Simulation summary

Calculations on a sheet of Hf2ZrTiS8 in P2/m (3 layers) with r²SCAN+D3(BJ) yield an ionization potential of 6.6 eV.
Calculations on a sheet of SnGeSSe in Pm (1 layer) with rVV10 (remark: doubtful) yield an ionization potential of 4.5 eV.
Calculations on the (111) surface of antifluorite Rb2S in Fm-3m (4.5 Å film) with HSE06@PBE yield an ionization potential of 3.6 eV.
With r2SCAN, we obtain for the InAl2AsSb2(010) surface in Cm, No. 8 (slab thickness = 8.7 Å) an ionization potential of 5.1 eV.
Calculations on the α-quartz SiO2(0001) surface in P3221, No. 154 (slab thickness = 5.5 Å) with PBEsol yield an ionization potential of 8.3 eV. Experimentally, SiO2 (amorphous) has an ionisation energy of 9.4 eV.
With r²SCAN+D3(BJ)-ATM, we obtain for the cubic ScN(001) surface (slab thickness = 15.8 Å) an ionization potential of 3.7 eV.
Calculations on the Si2GeSn(11-20) surface in R3m, No. 160 (H-passivated thin film, t = 4.1 Å) with PBE yield an ionization potential of 5.0 eV.
With LDA, we obtain for the SnSiO4(010) surface in Cmmm, No. 65 (slab thickness = 9.7 Å) an ionization potential of 7.3 eV.
With PBE, we obtain for the (010) surface of Ge5Si in Imm2 (12.1 Å film, hydrogen-capped) an ionization potential of 4.4 eV.
Calculations on a thin (10-10)-oriented layer of InN (~12 Å thick, outermost In replaced by Al) with HSE06@PBE yield an ionization potential of 5.9 eV.
Calculations on the (11-20) surface of wurtzite AlP in P63mc (3.9 Å film) with PBE0@PBE yield an ionization potential of 6.9 eV.
Calculations on the (001) surface of HfOS in P213 (11.3 Å film) with PBEsol yield an ionization potential of 5.1 eV.